DFT results

- OS₂Sr in Aea2: HSE06 CBM effective mass 0.92 m₀
- O₁₂Pb₃SrTi₄ in Amm2, neutral native oxygen interstitial (Oᵢ), 40-atom cell, from the pure elements: r2SCAN formation enthalpy 1.6 eV
- IrLaPtSi₂ in P4/nmm, (100) facet, 8.4 Å film: HSE06 (remark: doubtful: it includes the strain energy of another functional's geometry) surface energy σ 1.7 J m-2
- AsO₈VY₂ in I-4m2, neutral oxygen monovacancy (v_O) (next to 1 V), 36-atom cell: HSE06 computed largest Eg near the Fermi energy 3.042 eV, computed occupied-unoccupied gap 1.907 eV
- Li2PbGeSe4 in I-42m: PBEsol (remark: doubtful) CBM effective mass 0.32 m₀
- GeSi₁₀Sn in Pmm2, phosphorus incorporated on the silicon sublattice (PSi) (site 8 of 10), 1 in 20: PBEsol substitution energy 0.0 eV
- Cs2LiBi in Cmcm, Sn substituting for Bi, 1 in 8: LC-ωPBE cell spin magnetic moment 1 Bohr magnetons, maximum local spin moment 0.236 Bohr magnetons
- chalcopyrite AlCuSe₂ in I-42d, tellurium incorporated on the aluminum sublattice (TeAl), 1 in 8: r2SCAN (remark: doubtful) cell spin magnetic moment 0.333 Bohr magnetons, maximum local spin moment 0.076 Bohr magnetons